RuAsTe in P21/c, +5.4% shear strain between [100] and [010] | BEEF-vdW | calculated bandgap energy: 0.67 eV
Mg2Hg5S7 in R3m, +4.5% shear strain between [0001] and [1-100] | r²SCAN+rVV10+SOC | calculated bandgap energy: 0.33 eV